Computed values

Task: estimate the r2SCAN+rVV10 result for the etch step (*O)2Si(OH)2 + HCOOH(g) → (*O)Si(OCHO)(OH)2 + *OH (HCOOH breaking the Si-O back bond; once the site has reacted with 1 H2O) on hydroxylated α-cristobalite SiO2(101) (4.9 OH/nm², single silanols) (1.63 nm² cell).
Answer: Si-O distance at the transition state (a bond that the reaction forms) 2.06 Å, O-H distance at the transition state (a bond that the reaction forms) 1.80 Å, O-H distance at the transition state (a bond that the reaction breaks) 0.99 Å and Si-O distance at the transition state (a bond that the reaction breaks) 1.72 Å

Task: estimate the r2SCAN+rVV10 result for the reaction C3H9Si* + H2O → C3H10OSi + H* at a full inhibitor layer of chlorotrimethylsilane (bound by SiMe3Cl + H* → SiC3H9* + HCl; 2.5 per nm²) on amorphous HfO2 surface with an OH density of 6.7 nm⁻² (1.19 nm² cell) (remark: one patch of a glass that a learned potential made).
Answer: Si-O distance at the transition state (a bond that the reaction forms) 2.01 Å, H-O distance at the transition state (a bond that the reaction forms) 1.01 Å, O-H distance at the transition state (a bond that the reaction breaks) 1.55 Å, Si-O distance at the transition state (a bond that the reaction breaks) 1.82 Å and lower bound on the transition state's imaginary frequency 179 cm-1

Task: estimate the r2SCAN+rVV10 result for the etch step (*Si)SiF3 + H2O(g) → *SiH + SiF3(OH)(g) (H2O breaking the last Si-Si back bond) on Si(111), with one H on each top Si atom (1.15 nm² cell).
Answer: Si-O distance at the transition state (a bond that the reaction forms) 1.74 Å, Si-H distance at the transition state (a bond that the reaction forms) 1.94 Å, O-H distance at the transition state (a bond that the reaction breaks) 1.13 Å, Si-Si distance at the transition state (a bond that the reaction breaks) 2.88 Å and lower bound on the transition state's imaginary frequency 928 cm-1

Task: estimate the r2SCAN+rVV10 result for the etch step (*N)3SiF + H2O(g) → (*N)2SiF(OH) + *NH (H2O breaking the Si-N back bond) on amorphous Si3N4 with 4.3 F and 4.3 NH per nm² (at the Si that starts bonded to F at 1.58, N at 1.73, N at 1.77 and N at 1.80 Å, whose 1.80 Å bond breaks, 1.16 nm² cell) (remark: one patch of a glass that a learned potential made; one site of one small amorphous model; the surface is metastable, as it has a lower form).
Answer: Si-O distance at the transition state (a bond that the reaction forms) 1.83 Å, N-H distance at the transition state (a bond that the reaction forms) 1.62 Å, O-H distance at the transition state (a bond that the reaction breaks) 1.02 Å, Si-N distance at the transition state (a bond that the reaction breaks) 2.34 Å and lower bound on the transition state's imaginary frequency 210 cm-1

Q: What does r2SCAN+rVV10 give for the reaction O-H* + SiH3Cl → O-SiH3* + HCl on NH2/OH/NH-terminated amorphous Si2N2O (1.7, 3.4 and 3.4 groups/nm², respectively) (1.18 nm² cell) (remark: one patch of a glass that a learned potential made; the slab has a lower form)?
A: The Si-O distance at the transition state (a bond that the reaction forms) is 1.95 Å, the O-H distance at the transition state (a bond that the reaction breaks) is 0.97 Å, the Si-Cl distance at the transition state (a bond that the reaction breaks) is 2.28 Å, the lower bound on the transition state's imaginary frequency is 211 cm-1 and the zero-point correction to the transition-state energy (relative to the separated reactants) is 0.05 eV.

Task: estimate the r2SCAN+rVV10 result for the etch step (*Si)2Si(OH)2 + H2O(g) → (*Si)Si(OH)3 + *SiH (H2O breaking the Si-Si back bond; once the site has reacted with 1 H2O) on H/Si0.5Ge0.5(100)-(2×1) at a coverage of one H on each dimer atom (at the Si that starts bonded to O at 1.64, O at 1.65, Si at 2.36 and Si at 2.36 Å, whose 2.36 Å bond breaks, 1.22 nm² cell) (remark: one random arrangement of the alloy).
Answer: Si-O distance at the transition state (a bond that the reaction forms) 1.81 Å, Si-H distance at the transition state (a bond that the reaction forms) 2.34 Å, O-H distance at the transition state (a bond that the reaction breaks) 0.98 Å and Si-Si distance at the transition state (a bond that the reaction breaks) 3.14 Å

Task: estimate the r2SCAN+rVV10 result for the reaction Si(nBu)(OH)3 → Si(nBu)(OH)2* + OH* (Si(nBu)(OH)3 = butyltrihydroxysilane) on bare TiN(100) (1.16 nm² cell).
Answer: Si-O distance at the transition state (a bond that the reaction breaks) 2.31 Å and lower bound on the transition state's imaginary frequency 223 cm-1

Q: What does r2SCAN+rVV10 give for the reaction C3H9Si* + H2O → C3H10OSi + H* at a full inhibitor layer of (dimethylamino)trimethylsilane (bound by SiMe3(NMe2) + H* → SiC3H9* + C2H7N; 3.9 per nm²) on amorphous Ta2O5 with 4.7 OH per nm² (1.27 nm² cell) (remark: one patch of a glass that a learned potential made; the slab has a lower form)?
A: The Si-O distance at the transition state (a bond that the reaction forms) is 1.83 Å, the H-O distance at the transition state (a bond that the reaction forms) is 1.94 Å, the O-H distance at the transition state (a bond that the reaction breaks) is 0.97 Å, the Si-O distance at the transition state (a bond that the reaction breaks) is 2.20 Å and the lower bound on the transition state's imaginary frequency is 142 cm-1.